DFT results

N12 gives InNiF6 in No. 148 ([0001] axis strained uniaxially by -1.5%) a net magnetic moment μ of 0.12 Bohr magnetons per atom.